When cubic CaSiO3 perovskite in Pm-3m is calculated with evGW0@r2SCAN, the calculated maximum gap around the Fermi energy is 6.796 eV and the calculated energy of the lowest unoccupied state relative to the highest occupied state is 6.796 eV.

We ran DFT-PBEsol on a neutral Sr-on-Ba antisite in Ba2SrAg6 in P-31m (27-atom cell, from the pure elements) and found that its ΔE_f is -0.02 eV.

When the (11-20) Al4 As3 P1 surface in P3m1 (thickness t = 4.0 Å) is calculated with HISS, the calculated E_g^dir is 3.263 eV.

We ran PBEsol+DMFT on vanadium replacing gold in A15 Ta3Au (25% V doping) and found that its highest long-lived on-site d-electron moment in the paramagnetic (PM) phase is 0.206 Bohr magnetons and its largest instantaneous d-electron local moment is 1.837 Bohr magnetons.

When a sheet of W2SnS4Se2 is calculated with SCAN (remark: doubtful), the conduction band minimum below the vacuum level is 5.21 eV.

We ran AM05 on In substituting for Nb in Nb4N5 in I4/m (1 in 16) (remark: doubtful: it includes the strain energy of another functional's geometry) and found that its substitution energy is 5.07 eV.

When nitrogen replacing oxygen in Br2 Co1 O2 Sr2 in I4/mmm (on 1 of 10 sublattice sites) is calculated with r2SCAN+D3(BJ), the substitution energy is 3.47 eV.

We ran DFT (r2SCAN) on Cd6Hg12Zn3Te19I2 in Cm (close pair) and found that its length of lattice vector a is 8.040 angstrom, its cell length b is 14.12 angstrom, its lattice parameter c is 26.41 angstrom and its shortest I–I distance is 4.308 angstrom.